Calculated properties

Compound  Space group  Theory  E_f [eV atom⁻¹]
Al2GeSiO7  Cm  SevenNet-l3i5 (machine-learned potential)  -2.53